strontium hexafluoroplumbate(IV) (SrPbF₆) (R-3) (shear strain of +2.25% between the [1-100] and [11-20] directions) was studied in r2SCAN (remark: without LO-TO splitting), where its highest phonon wavenumber at q = 0 (without LO–TO splitting) equals 555 cm-1.